DFT results

With r²SCAN, we obtain for V11Cr(010) surface (Cmmm) (6.3 Å slab) a work function of 4.92 eV.
Calculations on Sn substituting for Sc in wolframite-type ScTaO4 (P2/c) (1 in 4) with PBEsol yield a substitution energy of 6.40 eV.